{"compound": "YbCuBi", "space_group": "P63/mmc", "method": "HSE06", "calculated energy gap [eV]": 0.0}
{"compound": "NaIr(SO₄)₂", "space_group": "C2/m", "method": "HSE06", "calculated energy gap [eV]": 3.7}
{"compound": "C₁₄H₁₀Cl₂O₂", "space_group": "P1̄", "method": "HSE06", "calculated energy gap [eV]": 4.5}
{"compound": "TaNi3Al2", "space_group": "P4/mmm", "method": "r2SCAN", "calculated energy gap [eV]": 0.0}
{"compound": "Ba2NiPtO6", "space_group": "P-3m1", "method": "HSE06", "calculated energy gap [eV]": 2.5}
{"compound": "C13H19ClINO", "space_group": "P-1", "method": "r2SCAN+rVV10", "calculated energy gap [eV]": 2.2}
{"compound": "Am(IO₃)₃", "space_group": "P2₁/c", "method": "HSE06", "calculated energy gap [eV]": 3.4}
{"compound": "SrFe₄Am₃O₁₂", "space_group": "Pm", "method": "r2SCAN+U", "calculated energy gap [eV]": 0.0}
{"compound": "Fr₂Ga₂As₂O₇", "space_group": "Imm2", "method": "r2SCAN", "calculated energy gap [eV]": 4.0}
{"compound": "C3H4N2O2", "space_group": "C2/c", "method": "HSE06", "calculated energy gap [eV]": 5.6}
{"compound": "Na₂GaMoF₈", "space_group": "Cmmm", "method": "r2SCAN+U", "calculated energy gap [eV]": 3.8}
{"compound": "CaH₂P₄O₁₂", "space_group": "P2₁/c", "method": "HSE06", "calculated energy gap [eV]": 7.8}